DFT results

Formula; System; Method; Remark; Result
vacant S site near the amorphous HfO₂/monolayer MoS₂ interface; 1.5 Å from interface 1 on the monolayer MoS₂ side, 3-fold Mo-coordinated site; HSE06+D3(BJ); "one site in one model; a broken-symmetry spin state; this method missed its lab check"; 95Mo isotropic hyperfine interaction at the main spin-bearing atom, charge state -1 38.5 MHz
interstitial O near the interface of amorphous SiO2 on monolayer MoS2; 0.2 Å into the monolayer MoS2 from interface 1, bonded to 1 S at charge 0, bonded to 1 S at charge -2; HSE06+D3(BJ); "one site in one model; a charge may be bound only by the small cell; this method missed its lab check"; 95Mo isotropic hyperfine interaction at the main spin-bearing atom, charge state -1 8.5 MHz
S vacancy with added Cl near the interface of amorphous Al₂O₃ on monolayer MoS₂; located in the single layer of MoS₂, 1.5 Å off interface #1; HSE06+D3(BJ); "one site in one model; a broken-symmetry spin state; this method missed its lab check"; 95Mo isotropic hyperfine interaction at the main spin-bearing atom, charge state -2 43.8 MHz